Crystal & Case & Functional & Result \\
\hline
gaseous GeMe2I2 & name: diiododimethylgermane & ωB97M-V//ωB97X-D3(BJ) & cation relaxation energy (E$_{rearranged}$ − E$_{neutral}$ geometry) -0.61 eV \\
gaseous Al(tBu)Cl2 & name: (tert-butyl)dichloroaluminium & ωB97M-V//ωB97X-D3(BJ) & ΔE for cation relaxation from the neutral equilibrium structure -0.89 eV \\
gaseous Mo(NH2)3 & name: triamidomolybdenum & ωB97M-V//ωB97X-D3(BJ) & ΔE for cation relaxation from the neutral equilibrium structure -1.39 eV \\
gaseous Mg(NH2)(NEt2) & name: amido(diethylamido)magnesium & ωB97M-V//ωB97X-D3(BJ) & ΔE for cation relaxation from the neutral equilibrium structure -0.23 eV \\